{"compound": "sodium magnesium aluminum selenide (NaMg₂AlSe₄)", "space_group": "I4̄2m, #121", "method": "LDA", "remark": "doubtful: it includes the strain energy of another functional's geometry", "energy of formation [eV per atom]": -1.10}
{"compound": "IrCo", "space_group": "Pnma", "system": "(001) surface, 10.3 Å film", "method": "PBEsol", "surface energy [J/m²]": 3.27}
{"compound": "Zr-Mn-Cu compound Zr₆MnCu", "space_group": "Cmmm, #65", "method": "WC", "density of states within about 0.4 eV of the Fermi level [states/eV per atom]": 1.105}
{"compound": "Cl₄GeMn", "space_group": "C2/m, #12", "system": "2D sheet, 2 layers", "method": "PBEsol+DMFT", "largest lasting moment of a d shell in the paramagnet [μB]": 4.871, "largest instantaneous moment of a d shell [μB]": 4.883}
{"compound": "indium gallium arsenide (InGa₃As₄)", "space_group": "Pm, #6", "system": "Te_As (site 3 of 4), 1 in 16", "method": "SevenNet-0 (machine-learned potential)", "substitution energy [eV]": 0.16}
{"compound": "Ba2SrCl6", "space_group": "Immm", "method": "PBEsol", "lowest optical phonon at the zone centre (negative if imaginary) [cm⁻¹]": 60.26}
{"compound": "niobium molybdenum nitride (Nb₂Mo₃N₅)", "space_group": "P6̄m2, #187", "system": "neutral V_Mo (site 2 of 2), 40-atom cell", "method": "r2SCAN", "density of states within about 0.4 eV of the Fermi level [states/eV per atom]": 0.394}
{"compound": "palladium copper phosphide (Pd₇CuP₂)", "space_group": "I4/mmm, #139", "system": "(100) surface, 5.8 Å film", "method": "r2SCAN", "remark": "doubtful", "density of states within about 0.2 eV of the Fermi level [states/eV per atom]": 0.364}